We ran ωB97M(2)//PBE0-D3(BJ) on the gas-phase reaction Ga(iPr-amd)3 + H2O → Ga(OH)(iPr-amd)2 + HiPr-amd (iPr-amd: N,N'-diisopropylacetamidinato) (remark: not checked against measurements) and found that its heat of reaction at 298 K (ΔH, negative if exothermic) is 2.2 kJ/mol. We ran rev-vdW-DF2//PBE0-D3(BJ) on the gas-phase reaction BHF2 → BF + HF (remark: not checked against measurements) and found that its ΔH$_{rxn}$ at 298 K is 363.8 kJ/mol. We ran RPBE//PBE0-D3(BJ) on the gas-phase reaction CF4 → CF3 + F and found that its ΔH$_{rxn}$ at 298 K is 502.3 kJ/mol. When gas-phase ligand exchange between Ga(CH$_{3}$)$_{3}$ and SiCl$_{4}$ to form Ga(CH$_{3}$)$_{2}$Cl and SiCl$_{3}$CH$_{3}$ is calculated with CCSD(T)//ωB97X-D3(BJ) (remark: not checked against measurements), the heat of reaction ΔH at 298 K is -78.8 kJ/mol. We ran PBE0-D3(BJ) on the gas-phase reaction Hf(NMe2)3(OEt) → HfH(NMe2)3 + MeCHO (remark: not checked against measurements) and found that its heat of reaction at 298 K (ΔH, negative if exothermic) is 232.0 kJ/mol and its ΔS(298 K, 1 bar) for the reaction is 150 J/(mol K). When the gas-phase reaction SiHBr3 → SiHBr2 + Br is calculated with CCSD(T)//PBE0-D3(BJ) (remark: not checked against measurements), the ΔH$_{rxn}$ at 298 K is 377.4 kJ/mol. When the gas-phase ligand exchange MoCl5 + SiH(CH3)3 → MoHCl4 + SiCl(CH3)3 is calculated with CCSD(T)//ωB97X-D3(BJ) (remark: not checked against measurements), the heat of reaction ΔH at 298 K is -56.8 kJ/mol. When gas-phase ligand exchange between ScCl$_{3}$ and Si$_{2}$H$_{6}$ to form ScHCl$_{2}$ and SiH$_{3}$SiH$_{2}$Cl is calculated with ωB97M-V//ωB97X-D3(BJ) (remark: not checked against measurements), the heat of reaction ΔH at 298 K is 128.6 kJ/mol, the Gibbs free energy of the products relative to the reactants at 100 °C and 1 bar is 118.4 kJ/mol, the Gibbs free energy of the products relative to the reactants at 200 °C and 1 bar is 115.3 kJ/mol, the Gibbs free energy of the products relative to the reactants at 300 °C and 1 bar is 112.2 kJ/mol and the Gibbs free energy of the products relative to the reactants at 400 °C and 1 bar is 108.9 kJ/mol. When the gas-phase reaction Si(CH3)3(NHSi(CH3)3) + SiH3OH → Si(CH3)3(OSiH3) + Si(CH3)3(NH2) (second reactant: a molecular model of a lone silanol, in its smallest model; surface modeled: silica) is calculated with r2SCAN-D4//ωB97X-D3(BJ) (remark: not checked against measurements), the heat of reaction ΔH at 298 K is -55.8 kJ/mol. We ran PBE0-D3(BJ) on the gas-phase reaction Zn(N(CH3)2)(C2H5) → Zn(C2H5) + N(CH3)2 (remark: not checked against measurements) and found that its ΔH$_{rxn}$ at 298 K is 267.3 kJ/mol and its reaction entropy change, ΔS$_{r}$, at 298 K and 1 bar is 167 J/(mol K). We ran ωB97M(2)//PBE0-D3(BJ) on the gas-phase reaction ZnH(OiPr) → ZnH2 + Me2CO (remark: not checked against measurements) and found that its heat of reaction at 298 K (ΔH, negative if exothermic) is 96.9 kJ/mol. We ran CCSD(T)//PBE0-D3(BJ) on the gas-phase reaction ScCl3 → ScCl2 + Cl (remark: not checked against measurements) and found that its ΔH$_{rxn}$ at 298 K is 499.2 kJ/mol. We ran r2SCAN-D4//PBE0-D3(BJ) on the gas-phase reaction Rh(acac)(cod) → Rh(CH3)(cod) + CH3C(O)CHCO (acac: acetylacetonate, cod: 1,5-cyclooctadiene) (remark: not checked against measurements) and found that its ΔH$_{rxn}$ at 298 K is 303.5 kJ/mol. When the gas-phase reaction cyclo[CH(CH3)CH2CH2CH2CH2] → cyclo[CH2CH2CH2CH2CH] + CH3 is calculated with rev-vdW-DF2//PBE0-D3(BJ), the ΔH$_{rxn}$ at 298 K is 349.5 kJ/mol. We ran CCSD(T)//PBE0-D3(BJ) on the gas-phase reaction SiH3Me + H2O → SiH3(OH) + CH4 and found that its heat of reaction at 298 K (ΔH, negative if exothermic) is -87.2 kJ/mol. When the gas-phase reaction TaBr$_{5}$ + HI → TaBr$_{4}$I + HBr is calculated with r2SCAN-D4//ωB97X-D3(BJ) (remark: the same calculation in ωB97M-V missed its lab check on transition metals' reaction enthalpies), the heat of reaction ΔH at 298 K is 12.8 kJ/mol. When the gas-phase reaction CH3CH2I → C2H4 + HI is calculated with CCSD(T)//PBE0-D3(BJ) (remark: not checked against measurements), the ΔH$_{rxn}$ at 298 K is 88.7 kJ/mol. We ran ωB97M-V//ωB97X-D3(BJ) on the gas-phase oxidative addition CuCp + H2 → CuH2Cp (remark: this method missed its lab check on transition metals' reaction enthalpies; a species has a lower, rearranged form; a species is a high-lying triplet, not what would really form) and found that its heat of reaction ΔH at 298 K is 222.4 kJ/mol, its Gibbs free energy of the products relative to the reactants at 100 °C and 1 bar is 247.9 kJ/mol, its Gibbs free energy of the products relative to the reactants at 200 °C and 1 bar is 255.3 kJ/mol, its Gibbs free energy of the products relative to the reactants at 300 °C and 1 bar is 262.7 kJ/mol and its Gibbs free energy of the products relative to the reactants at 400 °C and 1 bar is 270.1 kJ/mol. We ran PBE0-D3(BJ) on the gas-phase reaction Hacac → CH3C(O)CHCCH2 + H2O (Hacac: acetylacetone (enol)) (remark: not checked against measurements) and found that its ΔH$_{rxn}$ at 298 K is 187.4 kJ/mol and its reaction entropy change, ΔS$_{r}$, at 298 K and 1 bar is 159 J/(mol K). When the gas-phase reaction Al(C2H5)2(dmap) → Al(C2H5)(dmap) + C2H5 (dmap: 1-dimethylamino-2-propoxide) is calculated with optB88-vdW//PBE0-D3(BJ) (remark: not checked against measurements), the ΔH$_{rxn}$ at 298 K is 314.9 kJ/mol. We ran r2SCAN-D4//PBE0-D3(BJ) on the gas-phase reaction AlH3(NMe3) + H2O → AlH2(OH)(NMe3) + H2 (remark: not checked against measurements) and found that its heat of reaction at 298 K (ΔH, negative if exothermic) is -126.4 kJ/mol. When the gas-phase reaction SiF(CH3)3 → C2H6 + SiFCH3 is calculated with RPBE//PBE0-D3(BJ) (remark: not checked against measurements), the ΔH$_{rxn}$ at 298 K is 216.2 kJ/mol. When the gas-phase reaction Mo((CH3)3CN)2Cl2 → Mo(CH3C(CH3)N)((CH3)3CN)Cl2 + CH3 is calculated with PBE0-D3(BJ) (remark: not checked against measurements), the ΔH$_{rxn}$ at 298 K is 248.1 kJ/mol and the reaction entropy change, ΔS$_{r}$, at 298 K and 1 bar is 198 J/(mol K). We ran ωB97M-V//PBE0-D3(BJ) on the gas-phase reaction Si(NMe2)3(OtBu) → Si(NMe2)3(OH) + Me2C=CH2 (remark: not checked against measurements) and found that its heat of reaction at 298 K (ΔH, negative if exothermic) is 64.7 kJ/mol, its Gibbs free energy of reaction at 298 K and 1 bar is 5 kJ/mol, its Gibbs free energy of reaction at 500 K and 1 bar is -37 kJ/mol and its Gibbs free energy of reaction at 700 K and 1 bar is -79 kJ/mol.